Simulation summary

We ran PBE on CN$_{3}$Nb$_{2}$Ta$_{2}$ [No. 123] (at 8 GPa) and found that its volume is 10.6 Å³ per atom.

When Na$_{2}$NbO$_{6}$Ta [No. 225] (at 12 GPa) is calculated with PET-MAD-S 1.6+D3(BJ) (machine-learned potential), the volume is 11.6 Å³ per atom.